First-principles data

GaInPAs in P3m1, No. 156, +0.8% (10-10) biaxial strain by PBEsol (remark: without LO-TO splitting) -> highest Γ-point phonon frequency 347 cm⁻¹
intermetallic TiCu2Al in F-43m, No. 216 by PBEsol (remark: without LO-TO splitting) -> highest Γ-point phonon frequency 352 cm⁻¹